First-principles data

compound & method & remark & reaction energy with each species adsorbed separately [eV] \\
\hline
the reaction COOH* → CO* + OH* on Si-terminated C54-TiSi2(111) & r²SCAN+rVV10//rev-vdW-DF2 & not checked against measurements & -1.23 \\